Calculated properties

At the r2SCAN meta-GGA level, a vacancy of O in α-Al2O3 (space group R-3c) (charge 0) (remark: such values missed their lab check) shows a mean initial-state O 1s binding energy shift of 2 atoms at 2.5 Å from the defect centre, relative to the pristine crystal of 0.18 eV, a mean initial-state O 1s binding energy shift of 2 atoms at 2.6 Å from the defect centre, relative to the pristine crystal of 0.09 eV, a mean initial-state O 1s binding energy shift of 4 atoms at 2.7 Å from the defect centre, relative to the pristine crystal of 0.04 eV, a mean initial-state O 1s binding energy shift of 4 atoms at 2.9 Å from the defect centre, relative to the pristine crystal of 0.00 eV and a mean initial-state O 1s binding energy shift of 2 atoms at 3.8 Å from the defect centre, relative to the pristine crystal of -0.12 eV.
According to transition-state theory on rev-vdW-DF2//r2SCAN+rVV10, the reaction MoCl5 → MoCl4* + Cl* at a full inhibitor layer of butanethiol (bound by BuSH + OH* → C4H9S* + H2O; 4.1 per nm²) on amorphous MoO3, OH coverage 4.1 nm⁻² (native MoOx model) (1.46 nm² periodic slab, gas held at 10 Pa) (remark: not checked against measurements; a product has no bond to the surface, and might desorb; a surface atom is drawn up, over an unknown barrier; includes a rearrangement of the surface; may be too low, as electrons probably enter the slab's coarsely sampled conduction band; no saddle was found; one patch of a glass that a learned potential made; other bonds change too; the product can fall back, so it assumes a further step that takes 1 s; the products lie above the transition state; with estimated vibrations) has a common logarithm of the net per-site reaction rate in s⁻¹ at 250 °C, competition from other reactions ignored of -7.4, a common logarithm of the net per-site reaction rate in s⁻¹ at 400 °C, competition from other reactions ignored of -8.8 and a common logarithm of the net per-site reaction rate in s⁻¹ at 550 °C, competition from other reactions ignored of -9.6.